Relaxed structures from a DFT study of one Ne atom in amorphous La2Si2O7

They can include metastable forms, forms that only their symmetry keeps from distorting, and reference structures, such as a clean host or a free molecule. Many lattices were held, and may come from another functional. Learned potentials proposed many of the starting structures, and made any amorphous part.

A cell of the film with one added Ne (20 La, 1 Ne, 70 O and 20 Si atoms), relaxed in r2SCAN+rVV10:
111
Lattice="11.5944 0.433 0.0442 0.4232 11.7853 0.2698 0.0379 0.2659 11.5464" pbc="T T T"
O 1.767 0.675 0.108
O 2.518 7.489 0.208
O 5.324 1.499 0.4
Si 10.631 8.487 0.38
O 9.453 9.672 0.499
La 7.857 1.911 0.58
O 5.045 6.175 0.659
Si 4.409 2.759 0.789
Si 0.259 3.861 0.87
O 10.365 4.901 1.04
Si 6.134 4.996 1.119
Si 9.936 11.135 1.247
O 1.457 4.903 1.281
Si 1.724 1.397 1.525
O 3.117 2.283 1.721
La 6.94 9.863 1.697
O 0.53 2.493 1.812
O 5.176 3.823 1.799
O 10.899 7.769 1.791
O 4.458 10.705 1.93
O 8.495 11.575 1.947
O 7.061 5.702 2.227
O 11.027 10.823 2.343
O 8.508 3.004 2.397
La 1.683 7.1 2.46
O 1.632 0.336 2.711
La 9.525 6.144 2.951
O 8.033 8.313 3.103
Ne 5.617 0.699 3.183
O 3.542 8.435 3.304
Si 4.242 9.886 3.29
O 3.32 5.76 3.694
La 2.499 3.742 3.771
La 5.395 6.688 3.813
O 5.733 9.522 3.835
Si 8.486 3.082 3.992
O 0.238 5.144 4.011
O 0.906 8.426 4.101
O 6.976 2.626 4.549
La 10.775 10.128 4.484
Si 2.264 11.799 4.541
O 8.837 4.557 4.558
O 3.524 10.721 4.555
O 9.418 1.949 4.722
Si 8.145 8.508 4.737
O 4.321 2.971 4.968
O 2.064 1.386 5.102
O 9.536 7.739 5.088
O 0.962 11.157 5.205
O 6.079 5.006 5.277
O 8.147 10.057 5.279
Si 5.799 3.432 5.407
O 6.938 7.684 5.482
Si 0.312 5.268 5.63
La 2.302 8.504 5.867
La 7.699 0.69 6.085
O 1.366 4 6.073
La 11.243 1.862 6.172
O 1.089 6.568 6.176
La 5.703 9.765 6.33
O 5.875 11.947 6.265
O 10.587 5.493 6.581
La 8.143 5.804 6.639
O 10.336 11.553 6.715
La 3.794 1.384 6.912
O 6.016 2.809 6.919
O 11.856 9.456 6.913
O 4.282 7.688 6.991
O 3.185 10.479 7.401
Si 1.661 3.808 7.737
O 9.484 2.042 7.824
Si 11.123 10.616 7.766
O 0.791 2.446 7.987
O 3.253 3.572 8.021
O 5.967 5.862 8.056
La 11.225 7.421 8.132
Si 5.27 7.304 8.224
O 6.298 8.582 8.311
O 0.715 11.15 8.424
O 7.673 11.354 8.428
O 8.011 4.23 8.549
O 8.926 7.017 8.527
O 1.149 5.067 8.592
Si 2.35 10.901 8.703
O 10.27 9.827 8.849
O 2.44 0.515 9.022
O 5.087 0.989 9.045
Si 8.704 2.832 8.959
La 5.544 3.794 9.04
O 1.456 7.593 9.447
O 7.421 1.897 9.531
La 8.212 9.168 9.608
Si 7.01 12.234 9.602
O 4.602 7.199 9.77
O 2.546 9.919 10.036
La 0.096 1.498 10.085
O 9.535 3.195 10.306
La 2.41 5.55 10.545
La 8.886 5.689 10.514
Si 1.753 8.606 10.653
O 10.126 7.73 10.803
O 0.66 3.663 10.903
O 7.128 7.378 10.896
O 3.992 3.822 10.998
O 7.002 11.338 10.952
Si 5.52 7.62 11.113
La 4.337 11.575 11.188
O 9.883 0.765 11.439
O 6.917 4.523 11.409
O 0.391 9.155 11.365
O 5.357 9.15 11.577

A cell of the film with one added Ne (20 La, 1 Ne, 70 O and 20 Si atoms), relaxed in r2SCAN+rVV10:
111
Lattice="11.5944 0.433 0.0442 0.4232 11.7853 0.2698 0.0379 0.2659 11.5464" pbc="T T T"
O 1.773 0.692 0.121
O 5.327 1.512 0.413
Si 10.624 8.482 0.369
O 9.446 9.668 0.503
La 7.846 1.913 0.581
O 5.033 6.191 0.669
Si 4.414 2.776 0.793
Si 0.258 3.871 0.869
O 10.364 4.913 1.034
Si 6.13 5.015 1.117
Si 9.916 11.135 1.248
O 1.459 4.909 1.276
Si 1.728 1.425 1.532
Ne 1.946 9.936 1.524
O 3.116 2.315 1.721
La 6.949 9.836 1.693
O 0.524 2.507 1.817
O 5.177 3.842 1.803
O 10.921 7.78 1.782
O 8.467 11.574 1.934
O 4.556 10.752 1.976
O 7.066 5.719 2.218
O 8.522 3.008 2.385
O 10.994 10.834 2.36
La 1.713 7.098 2.451
O 1.656 0.378 2.73
La 9.535 6.149 2.951
O 8.055 8.309 3.123
O 3.592 8.444 3.274
Si 4.29 9.9 3.311
O 3.324 5.767 3.711
La 2.504 3.746 3.78
La 5.407 6.692 3.826
O 5.766 9.52 3.877
Si 8.478 3.081 3.979
O 0.236 5.134 4.006
O 0.942 8.434 4.088
O 6.959 2.61 4.512
O 8.819 4.558 4.547
La 10.787 10.111 4.492
O 3.525 10.714 4.56
Si 2.274 11.801 4.553
O 9.409 1.956 4.723
Si 8.161 8.5 4.759
O 4.314 2.966 4.976
O 2.068 1.378 5.133
O 9.555 7.733 5.106
O 0.962 11.159 5.195
O 6.08 4.992 5.275
O 8.165 10.046 5.308
Si 5.8 3.418 5.396
O 6.955 7.671 5.5
Si 0.307 5.257 5.625
La 2.311 8.494 5.873
La 7.699 0.689 6.075
O 1.363 3.993 6.071
La 11.239 1.86 6.17
O 1.077 6.563 6.166
O 5.874 11.95 6.24
La 5.72 9.767 6.35
O 10.582 5.473 6.573
La 8.139 5.782 6.64
O 10.342 11.555 6.71
La 3.797 1.376 6.915
O 6.033 2.796 6.908
O 11.861 9.456 6.901
O 4.292 7.682 6.989
O 3.193 10.484 7.406
Si 1.653 3.8 7.736
O 9.481 2.036 7.824
Si 11.127 10.613 7.758
O 0.787 2.438 7.989
O 3.246 3.571 8.025
O 5.963 5.854 8.063
La 11.211 7.415 8.112
Si 5.27 7.298 8.229
O 6.298 8.573 8.324
O 0.717 11.143 8.423
O 7.654 11.347 8.418
O 8.915 7.005 8.527
O 8.003 4.22 8.555
O 1.132 5.059 8.585
Si 2.353 10.901 8.707
O 10.266 9.816 8.829
O 2.437 0.513 9.036
Si 8.701 2.823 8.962
La 5.542 3.785 9.037
O 5.081 0.988 9.055
O 1.466 7.591 9.391
O 7.421 1.885 9.532
La 8.213 9.165 9.602
Si 7.004 12.225 9.6
O 4.596 7.199 9.772
O 2.543 9.913 10.036
La 0.097 1.497 10.091
O 9.534 3.191 10.307
La 2.404 5.541 10.527
La 8.873 5.687 10.516
Si 1.736 8.591 10.612
O 10.1 7.721 10.807
O 0.658 3.663 10.905
O 7.113 7.414 10.919
O 6.993 11.322 10.946
O 3.999 3.828 10.995
Si 5.499 7.637 11.119
La 4.342 11.576 11.208
O 0.358 9.142 11.294
O 9.874 0.76 11.44
O 6.904 4.538 11.405
O 5.304 9.162 11.588
O 2.516 7.728 11.721

A cell of the film with one added Ne (20 La, 1 Ne, 70 O and 20 Si atoms), relaxed in r2SCAN+rVV10:
111
Lattice="11.5944 0.433 0.0442 0.4232 11.7853 0.2698 0.0379 0.2659 11.5464" pbc="T T T"
O 1.808 0.735 0.114
O 5.343 1.56 0.397
Si 10.643 8.448 0.354
O 9.488 9.651 0.442
La 7.857 1.879 0.647
O 5.079 6.23 0.709
Si 4.418 2.801 0.798
Si 0.267 3.898 0.857
O 10.362 4.917 1.021
Si 6.152 5.004 1.048
Si 9.956 11.096 1.235
O 1.451 4.952 1.269
Si 1.74 1.466 1.528
La 6.972 9.771 1.645
O 3.117 2.377 1.733
O 0.53 2.539 1.81
O 5.19 3.881 1.803
O 10.881 7.79 1.807
O 8.512 11.511 1.941
O 7.198 5.623 2.092
O 2.93 9.308 2.075
O 4.969 10.922 2.099
La 1.737 7.322 2.259
O 11.044 10.744 2.324
O 8.545 2.924 2.478
O 1.685 0.411 2.712
La 9.567 6.102 2.933
Si 4.035 9.936 3.008
O 7.908 8.176 3.116
Ne 5.183 1.113 3.3
La 2.485 3.923 3.731
O 3.304 6.013 3.658
O 5.069 8.87 3.732
La 5.558 6.51 3.761
Si 8.414 3.102 4.059
O 11.748 5.437 4.073
O 1.107 8.435 4.128
O 6.886 2.623 4.544
O 8.685 4.623 4.536
La 10.861 10.025 4.463
O 3.445 10.623 4.454
Si 2.245 11.771 4.53
Si 8.107 8.468 4.723
O 9.324 2.049 4.917
O 4.231 3.055 5.001
O 9.55 7.826 5.085
O 7.944 10.049 5.125
O 0.872 11.207 5.128
O 2.09 1.297 5.17
O 6.045 4.967 5.413
Si 5.732 3.396 5.46
O 6.929 7.629 5.489
Si 0.224 5.155 5.641
La 7.59 0.564 6.01
La 2.289 8.313 6.004
O 1.362 3.964 6.065
La 11.236 1.813 6.216
O 0.943 6.497 6.154
La 5.513 9.648 6.166
O 5.778 11.824 6.263
O 10.507 5.361 6.589
La 8.1 5.743 6.684
O 10.269 11.512 6.711
O 5.957 2.693 6.931
O 11.804 9.425 6.853
La 3.752 1.349 6.957
O 4.279 7.538 7.033
O 3.158 10.383 7.375
Si 1.667 3.788 7.726
Si 11.099 10.581 7.74
O 0.876 2.39 7.981
O 9.748 1.943 8.141
O 3.256 3.625 8.066
La 11.153 7.386 8.12
O 6.041 5.831 8.165
Si 5.315 7.271 8.249
O 6.287 8.593 8.219
O 0.717 11.09 8.386
O 7.688 11.391 8.434
O 8.071 4.114 8.513
O 1.072 5.034 8.548
O 8.877 6.995 8.546
Si 2.352 10.849 8.682
O 10.273 9.776 8.836
O 2.455 0.458 8.996
O 5.078 0.977 9.116
Si 8.763 2.771 9.072
La 5.572 3.718 9.081
O 1.47 7.64 9.242
La 8.181 9.182 9.549
O 7.445 1.858 9.592
Si 7.005 12.217 9.634
O 4.641 7.217 9.782
O 2.562 9.894 10.027
La 0.078 1.499 10.072
La 2.397 5.483 10.444
O 9.481 3.227 10.461
La 8.852 5.687 10.536
Si 1.78 8.541 10.532
O 10.155 7.675 10.789
O 0.656 3.678 10.893
O 4.006 3.861 11.004
O 7.119 7.495 10.95
O 7.003 11.273 10.955
Si 5.493 7.67 11.137
O 6.853 4.519 11.312
La 4.312 11.525 11.285
O 0.455 9.034 11.357
O 9.904 0.749 11.456
O 2.591 7.59 11.536
O 5.262 9.19 11.6

A cell of the film with one added Ne (20 La, 1 Ne, 70 O and 20 Si atoms), relaxed in r2SCAN+rVV10:
111
Lattice="11.7821 0.0593 0.1088 0.0528 11.2827 -0.2407 0.106 -0.2413 11.6377" pbc="T T T"
O 0.193 0.718 0.179
O 0.791 3.273 0.223
O 10.84 5.46 0.222
O 2.428 9.771 0.296
O 7.63 8.441 0.409
O 2.771 1.427 0.535
O 2.174 6.107 0.655
La 6.294 6.349 0.717
Si 9.521 4.734 0.805
La 10.409 7.971 0.874
Si 3.892 9.258 0.855
O 7.194 1.387 1.049
O 9.778 10.252 0.959
Si 6.107 2.617 1.161
O 8.556 5.896 1.353
O 4.768 10.37 1.636
O 6.491 4.033 1.771
O 3.488 8.149 1.941
Si 3.012 6.597 2.032
Si 3.204 1.804 2.087
O 4.88 1.913 2.104
O 9.882 3.764 2.075
O 4.411 5.831 2.059
O 0.192 8.842 2.144
La 0.262 11.113 2.196
La 0.698 4.447 2.269
O 2.776 3.303 2.469
O 9.556 1.115 2.612
La 7.957 10.551 2.561
O 2.664 0.604 3.025
O 10.778 6.395 3.147
O 11.736 2.391 3.186
Si 10.131 2.495 3.185
O 2.024 6.255 3.23
La 4.766 4.217 3.667
La 8.876 5.44 3.875
O 6.56 6.221 3.851
O 6.229 8.909 3.95
La 4.332 10.476 3.984
O 9.344 9.632 4.103
La 0.337 7.932 4.209
O 6.465 0.413 4.291
O 9.473 3.149 4.494
O 0.245 10.798 4.567
O 6.675 3.126 4.75
Si 6.632 7.577 4.732
O 2.755 8.774 4.669
O 4.463 1.685 5.152
Si 6.144 1.686 5.224
O 8.252 7.547 5.194
O 2.506 3.487 5.292
Si 9.08 8.984 5.554
Ne 11.689 2.471 5.809
O 4.574 5.133 5.774
O 0.587 6.196 5.876
Si 3.153 2.237 6.002
O 2.251 0.819 6.078
Si 0.879 -0.12 6.163
O 5.91 7.364 6.237
O 9.796 5.352 6.274
O 10.441 8.538 6.314
Si 2.835 8.876 6.267
O 8.073 9.647 6.622
La 8.487 3.206 6.669
O 1.453 9.761 6.663
O 4.077 9.821 6.72
O 6.602 1.505 6.76
Si 5.601 5.825 6.773
La 2.475 5.182 6.995
Si 11.254 5.606 6.958
O 7 5.083 7.091
O 2.808 7.569 7.186
O 9.382 1.213 7.364
O 0.134 0.478 7.491
O 3.595 2.573 7.544
O 0.233 4.244 7.473
La 8.565 6.697 8.112
O 4.807 5.916 8.194
La 7.435 -0.044 8.275
O 10.981 6.584 8.271
Si 10.537 0.867 8.426
La 2.994 0.32 8.51
La 11.456 8.887 8.542
La 4.663 8.318 8.775
O 9.293 4.461 8.885
O 10.097 10.796 8.963
O 5.157 10.932 9.046
O 7.462 2.567 9.237
O 2.171 9.651 9.31
La 5.158 3.734 9.427
O 6.972 8.114 9.357
O 10.696 1.947 9.599
O 2.272 4.894 9.646
O 1.799 1.683 9.848
Si 8.233 3.815 9.922
La 11.774 4.013 9.883
O 9.43 8.188 9.976
O 7.13 4.96 10.293
O 2.777 7.398 10.284
Si 7.978 8.737 10.523
O 7.767 10.381 10.475
Si 1.899 8.769 10.632
O 0.361 8.358 10.725
Si 2.944 5.831 10.771
O 4.508 5.474 10.905
O 4.91 8.669 11.208
O 5.491 2.415 11.319
O 9.037 3.429 11.328
Si 1.439 1.571 11.415
La 5.557 -0.083 11.48
La 9.652 0.596 11.582

A cell of the film with one added Ne (20 La, 1 Ne, 70 O and 20 Si atoms), relaxed in r2SCAN+rVV10:
111
Lattice="11.7821 0.0593 0.1088 0.0528 11.2827 -0.2407 0.106 -0.2413 11.6377" pbc="T T T"
O 0.225 0.718 0.203
O 0.805 3.285 0.23
O 10.82 5.457 0.19
O 2.441 9.778 0.334
O 7.612 8.44 0.36
O 2.792 1.434 0.537
O 2.175 6.13 0.665
La 6.298 6.349 0.719
Si 9.52 4.726 0.805
La 10.423 7.96 0.894
Si 3.919 9.268 0.862
O 7.213 1.386 1.045
O 9.765 10.224 0.977
Si 6.126 2.617 1.165
O 8.56 5.889 1.37
O 4.806 10.374 1.638
O 6.509 4.033 1.778
Si 3.023 6.611 2.04
O 3.53 8.158 1.959
Si 3.233 1.804 2.085
O 4.905 1.912 2.112
O 9.914 3.755 2.07
O 4.414 5.827 2.056
O 0.226 8.833 2.141
La 0.339 11.104 2.197
La 0.725 4.441 2.295
O 2.8 3.3 2.472
O 9.605 1.118 2.592
La 8.002 10.513 2.583
O 2.693 0.598 3.019
O 10.788 6.365 3.132
O 11.777 2.39 3.232
Si 10.173 2.495 3.193
O 2.04 6.274 3.244
La 4.781 4.219 3.666
La 8.877 5.424 3.872
O 6.548 6.201 3.867
O 6.242 8.887 3.962
O 9.412 9.338 3.988
La 4.336 10.46 3.987
La 0.294 7.917 4.205
O 6.454 0.404 4.257
O 9.52 3.155 4.505
O 0.199 10.842 4.57
O 6.703 3.112 4.741
O 2.657 8.848 4.698
Si 6.607 7.551 4.758
O 4.47 1.713 5.128
Ne 9.203 0.543 5.16
Si 6.147 1.675 5.199
O 2.497 3.507 5.266
O 8.201 7.475 5.3
Si 9.086 8.898 5.515
O 4.554 5.119 5.783
O 0.538 6.128 5.835
O 2.268 0.842 6.029
Si 3.155 2.263 5.975
Si 0.845 -0.009 6.143
O 5.84 7.366 6.24
O 9.751 5.32 6.285
O 10.411 8.472 6.347
Si 2.737 8.939 6.297
O 8.1 9.774 6.429
O 6.602 1.471 6.734
La 8.455 3.2 6.672
O 4.033 9.815 6.739
O 1.399 9.898 6.722
Si 5.56 5.827 6.792
Si 11.233 5.519 6.934
La 2.441 5.191 6.971
O 6.949 5.077 7.134
O 2.638 7.624 7.204
O 0.101 0.75 7.374
O 0.204 4.134 7.409
O 3.59 2.597 7.521
O 9.309 1.283 7.568
La 8.575 6.64 8.142
La 7.435 -0.086 8.243
O 4.735 5.944 8.191
O 11.012 6.475 8.279
La 2.997 0.351 8.496
Si 10.578 0.899 8.474
La 11.512 8.788 8.539
La 4.631 8.339 8.767
O 9.286 4.408 8.887
O 10.275 10.748 8.925
O 5.162 10.947 9.036
O 7.38 2.601 9.252
O 6.986 8.187 9.282
O 2.214 9.678 9.343
La 5.142 3.741 9.431
O 2.252 4.92 9.648
O 10.739 1.919 9.704
O 1.818 1.695 9.857
Si 8.204 3.814 9.933
La 11.777 4.015 9.864
O 9.44 8.159 9.955
O 7.144 5.011 10.279
O 2.779 7.416 10.297
O 7.826 10.397 10.442
Si 7.995 8.746 10.484
O 0.376 8.379 10.746
Si 1.914 8.794 10.658
Si 2.937 5.846 10.776
O 4.501 5.478 10.908
O 4.913 8.685 11.197
O 5.495 2.425 11.332
O 8.994 3.425 11.345
Si 1.455 1.584 11.425
La 5.593 -0.079 11.467
La 9.685 0.59 11.608

A cell of the film with one added Ne (20 La, 1 Ne, 70 O and 20 Si atoms), relaxed in r2SCAN+rVV10:
111
Lattice="11.7821 0.0593 0.1088 0.0528 11.2827 -0.2407 0.106 -0.2413 11.6377" pbc="T T T"
O 0.2 0.724 0.188
O 0.833 3.266 0.209
O 10.856 5.426 0.17
O 2.306 9.75 0.349
O 2.788 1.403 0.508
O 7.595 8.505 0.521
La 6.343 6.368 0.646
O 2.228 6.072 0.66
Si 9.55 4.71 0.793
La 10.432 7.955 0.822
Si 3.789 9.275 0.885
O 7.216 1.391 0.991
O 9.763 10.231 1.022
Si 6.122 2.62 1.085
O 8.592 5.891 1.317
O 4.662 10.4 1.639
O 6.501 4.032 1.709
Si 3.246 1.812 2.045
O 4.916 1.899 2.041
O 4.513 5.904 2.024
Si 3.072 6.58 2.022
O 3.393 8.175 1.997
O 9.923 3.755 2.08
O 0.13 8.859 2.154
La 0.334 11.128 2.193
La 0.748 4.415 2.259
O 2.853 3.322 2.42
O 9.593 1.124 2.629
La 8.019 10.564 2.7
O 2.678 0.65 3.017
O 10.863 6.362 3.032
O 11.789 2.39 3.216
Si 10.185 2.493 3.213
O 2.145 6.162 3.248
La 4.835 4.229 3.617
O 6.668 6.15 3.837
La 8.983 5.448 3.851
O 6.142 8.824 3.863
La 4.272 10.473 3.954
La 0.486 7.836 4.137
O 6.358 0.416 4.204
O 9.549 3.154 4.528
O 0.29 10.913 4.539
Si 6.707 7.549 4.641
O 8.957 10.208 4.716
O 6.707 3.094 4.763
O 2.689 8.854 4.768
O 8.355 7.707 4.942
O 4.466 1.745 5.134
Si 6.134 1.657 5.206
O 2.469 3.504 5.268
O 4.52 5.242 5.676
O 0.443 6.037 5.745
Si 9.181 8.974 5.709
Si 3.163 2.287 5.986
O 10.713 8.549 5.973
O 2.313 0.849 6.079
Ne 6.304 10.002 6.116
Si 0.865 0.027 6.153
O 6.117 7.298 6.208
O 9.623 5.35 6.273
Si 2.669 8.936 6.374
O 6.628 1.376 6.718
La 8.444 3.171 6.653
Si 5.557 5.827 6.733
O 1.371 9.943 6.76
La 2.384 5.203 6.923
Si 11.122 5.543 6.896
O 3.977 9.738 6.881
O 6.81 4.917 7.222
O 2.452 7.6 7.224
O 8.544 9.063 7.222
O 0.109 0.794 7.371
O 9.333 1.204 7.443
O 0.115 4.194 7.425
O 3.624 2.653 7.519
O 4.688 6.016 8.101
La 7.617 11.147 8.053
O 10.865 6.574 8.172
La 8.412 6.606 8.277
Si 10.573 0.933 8.439
La 11.333 8.819 8.413
La 3.091 0.364 8.513
O 9.317 4.375 8.878
La 4.576 8.31 8.855
O 10.232 10.817 8.952
O 5.278 10.93 9.029
O 7.465 2.503 9.249
La 5.201 3.774 9.343
O 2.345 9.709 9.366
O 2.266 4.897 9.624
O 6.878 8.01 9.559
O 10.677 1.963 9.658
O 1.781 1.654 9.822
Si 8.262 3.739 9.921
La 11.795 3.988 9.855
O 9.382 8.092 10.078
O 7.189 4.946 10.236
O 2.695 7.399 10.303
O 7.815 10.348 10.441
O 0.309 8.449 10.609
Si 7.955 8.706 10.609
Si 1.861 8.812 10.608
Si 2.943 5.832 10.748
O 4.526 5.531 10.824
O 4.812 8.678 11.249
O 5.491 2.416 11.253
Si 1.452 1.558 11.396
O 9.027 3.391 11.352
La 5.591 -0.122 11.488
La 9.672 0.565 11.621

A cell of the film with one added Ne (20 La, 1 Ne, 70 O and 20 Si atoms), relaxed in r2SCAN+rVV10:
111
Lattice="11.7821 0.0593 0.1088 0.0528 11.2827 -0.2407 0.106 -0.2413 11.6377" pbc="T T T"
O 0.203 0.701 0.214
O 0.783 3.262 0.24
O 10.839 5.426 0.238
O 7.563 8.402 0.35
O 2.398 9.697 0.387
O 2.785 1.421 0.516
O 2.154 6.077 0.571
Si 9.534 4.697 0.843
La 6.284 6.294 0.784
Si 3.929 9.261 0.821
La 10.385 7.948 0.857
O 9.72 10.217 0.956
O 7.213 1.361 1.073
Si 6.141 2.604 1.185
O 8.56 5.862 1.38
O 4.789 10.35 1.643
O 6.542 3.995 1.843
O 3.709 7.998 1.785
Si 3.018 6.526 1.929
O 4.346 5.643 2.014
Si 3.216 1.796 2.072
O 4.891 1.898 2.103
O 9.901 3.728 2.121
O 0.139 8.826 2.143
La 0.309 11.09 2.23
La 0.697 4.426 2.291
O 2.773 3.278 2.477
O 9.607 1.087 2.648
La 7.984 10.563 2.596
O 2.683 0.59 3.007
O 1.978 6.327 3.118
O 11.784 2.373 3.248
Si 10.179 2.46 3.247
O 10.745 6.349 3.154
La 4.777 4.173 3.699
O 6.558 6.23 3.813
La 8.853 5.37 3.884
O 6.237 8.917 3.999
La 4.348 10.535 3.998
O 9.381 9.569 4.099
La 0.265 7.89 4.189
O 6.486 0.443 4.329
Ne 4.061 7.072 4.413
O 9.537 3.104 4.567
O 2.554 9.026 4.65
O 0.157 10.908 4.592
Si 6.654 7.563 4.735
O 6.747 3.148 4.787
O 4.491 1.766 5.14
O 8.268 7.503 5.193
Si 6.172 1.722 5.256
O 2.516 3.543 5.263
Si 9.09 8.945 5.555
O 0.55 6.099 5.805
O 4.631 5.017 5.856
O 2.277 0.876 6.006
Si 3.159 2.295 5.984
Si 0.839 0.049 6.143
O 5.946 7.313 6.245
O 9.754 5.328 6.297
O 10.431 8.485 6.343
Si 2.701 9.016 6.251
O 8.068 9.63 6.589
La 8.506 3.195 6.736
O 4.027 9.85 6.689
O 6.581 1.531 6.802
Si 5.604 5.804 6.834
O 1.391 9.967 6.752
Si 11.246 5.523 6.928
La 2.459 5.208 6.986
O 2.626 7.661 7.103
O 6.966 5.046 7.261
O 0.139 0.82 7.393
O 9.335 1.177 7.421
O 0.205 4.138 7.417
O 3.568 2.611 7.537
La 8.595 6.698 8.115
O 4.727 5.992 8.194
La 7.428 -0.074 8.257
O 11.044 6.503 8.257
Si 10.566 0.899 8.425
La 2.967 0.377 8.497
La 11.528 8.805 8.535
La 4.632 8.378 8.715
O 9.314 4.474 8.946
O 10.294 10.762 8.92
O 5.155 11.014 9.003
O 7.475 2.585 9.255
O 6.962 8.161 9.28
La 5.215 3.752 9.414
O 2.208 9.692 9.371
O 10.64 1.956 9.633
O 2.275 4.905 9.579
O 1.75 1.69 9.855
La 11.783 3.999 9.869
Si 8.249 3.815 9.971
O 9.419 8.162 9.964
O 2.795 7.41 10.25
O 7.145 4.954 10.355
O 7.794 10.382 10.434
Si 7.956 8.727 10.486
Si 2.957 5.832 10.705
O 0.377 8.336 10.732
Si 1.913 8.768 10.661
O 4.519 5.482 10.878
O 4.869 8.838 11.089
O 5.536 2.45 11.342
La 5.569 -0.059 11.45
Si 1.43 1.564 11.43
O 9.03 3.393 11.378
La 9.675 0.57 11.59

A cell of the film with one added Ne (20 La, 1 Ne, 70 O and 20 Si atoms), relaxed in r2SCAN+rVV10:
111
Lattice="11.7821 0.0593 0.1088 0.0528 11.2827 -0.2407 0.106 -0.2413 11.6377" pbc="T T T"
O 0.21 0.705 0.154
O 0.797 3.266 0.19
O 10.849 5.437 0.235
O 2.423 9.769 0.334
O 7.621 8.462 0.411
O 2.778 1.427 0.527
O 2.18 6.113 0.645
La 6.3 6.347 0.743
Si 9.52 4.723 0.813
La 10.415 7.97 0.852
Si 3.907 9.274 0.86
O 9.8 10.24 0.941
O 7.195 1.399 1.029
Si 6.111 2.629 1.153
O 8.565 5.896 1.356
O 4.787 10.379 1.644
O 6.501 4.042 1.769
O 3.539 8.132 1.927
Si 3.015 6.595 2.03
Si 3.209 1.81 2.08
O 4.885 1.928 2.098
O 9.871 3.753 2.087
O 4.401 5.804 2.062
O 0.192 8.818 2.133
La 0.693 4.448 2.207
La 0.302 11.094 2.167
O 2.765 3.303 2.465
O 9.534 1.097 2.594
La 7.982 10.534 2.558
O 2.687 0.604 3.019
O 11.743 2.331 3.1
Si 10.141 2.459 3.173
O 2.009 6.268 3.219
O 10.783 6.363 3.171
La 4.769 4.215 3.677
O 6.572 6.231 3.836
La 8.883 5.415 3.889
O 6.245 8.918 3.941
La 4.354 10.496 3.994
O 9.385 9.617 4.103
La 0.315 7.932 4.206
O 6.5 0.428 4.266
O 9.524 3.097 4.512
O 0.273 10.828 4.546
O 6.719 3.148 4.73
Si 6.649 7.585 4.721
O 2.716 8.817 4.678
Ne 0.159 3.946 4.867
O 4.514 1.705 5.141
Si 6.194 1.703 5.199
O 8.268 7.545 5.18
O 2.606 3.531 5.299
Si 9.083 8.983 5.555
O 4.593 5.178 5.767
O 2.298 0.862 6.04
Si 3.218 2.264 6.004
O 0.606 6.321 5.996
Si 0.899 -0.035 6.131
O 5.935 7.388 6.232
O 9.823 5.381 6.293
Si 2.816 8.934 6.273
O 10.424 8.536 6.351
O 8.054 9.67 6.584
O 6.646 1.52 6.736
La 8.514 3.216 6.674
O 1.46 9.866 6.695
O 4.086 9.857 6.696
Si 5.62 5.854 6.773
La 2.504 5.232 7.002
Si 11.269 5.635 7.004
O 7.008 5.093 7.097
O 2.794 7.636 7.208
O 0.149 0.677 7.389
O 9.368 1.223 7.389
O 0.257 4.244 7.45
O 3.652 2.582 7.551
O 4.814 5.952 8.187
La 8.568 6.689 8.15
La 7.445 -0.035 8.259
Si 10.572 0.895 8.404
O 10.977 6.547 8.355
La 3.014 0.34 8.493
La 11.506 8.851 8.53
La 4.671 8.354 8.768
O 9.304 4.443 8.886
O 10.214 10.784 8.915
O 5.181 10.951 9.031
O 7.45 2.579 9.241
O 2.211 9.681 9.337
La 5.173 3.752 9.424
O 6.982 8.134 9.356
O 10.699 1.954 9.604
O 2.293 4.912 9.635
O 1.812 1.686 9.83
Si 8.237 3.816 9.927
La 11.785 4.017 9.866
O 9.439 8.189 9.991
O 7.154 4.984 10.29
O 2.793 7.417 10.285
Si 7.988 8.751 10.525
O 7.8 10.397 10.456
Si 1.918 8.787 10.646
O 0.381 8.369 10.724
Si 2.961 5.849 10.765
O 4.527 5.499 10.906
O 4.903 8.725 11.188
O 5.487 2.436 11.316
O 9.032 3.423 11.334
Si 1.451 1.563 11.395
La 5.572 -0.07 11.472
La 9.676 0.589 11.57
